Calculated properties

rhombohedral In1 Te1 [R3m, #160], 2D form, 1 layer by vdW-DF => me* 0.16 m₀
SbAs7S12 [Pm] by DFT (LDA) => me* 0.36 m₀
trigonal Ga1 In1 S2 [P-3m1, #164] by PBE+D3 => me* 0.18 m₀
tetragonal I4 La3 O4 Y1 [I4mm, #107] by PBE+D3(BJ) => me* 0.88 m₀
MgZnSe2 [P3m1] by PBEsol+D3(BJ) => me* 0.12 m₀
monoclinic Al1 Ga2 In1 O6 [Cm, #8] by mBJ => me* 0.36 m₀
orthorhombic Ba1 F4 Sr1 [Pmn2_1, #31] by DFT-PBE => me* 0.48 m₀
tetragonal S2 Se2 Te1 Zn5 [I-4m2, #119] by PBE+D3(BJ) => me* 0.10 m₀